Computed values

P solute atom at the Σ3 (111) symmetric tilt grain boundary about [1-10] in fcc Cu, 1 solute atom per 0.66 nm² by r²SCAN (remark: this method missed its lab check) => min E_seg vs. substitutional solute in bulk Cu (E_seg < 0: segregation favored) -0.03 eV
Al at the coincidence boundary between Cu (001) and TiN (001), substituting on the most open Cu site, one solute atom per 0.83 nm², matched at 13:9 surface cells, rotated by 33.7°, TiN strained by 1.5% and 1.5% by r²SCAN (remark: not checked against measurements; an idealized interface, with no sites tried inside the TiN) => E_seg relative to a substitutional site in bulk Cu (negative if bound) -0.21 eV
Ti at the coincidence-type interphase boundary between (111)-oriented Cu and (0001)-oriented, Ta-terminated trigonal Ta2N, 1 solute per 0.72 nm², 13:9 surface unit cell match, twist angle 13.9°, Ta2N strain -1.2% and -1.2% by r²SCAN (remark: not checked against measurements; an idealized interface, with no sites tried inside the Ta2N) => min E_seg vs. substitutional solute in bulk Cu (E_seg < 0: segregation favored) -0.40 eV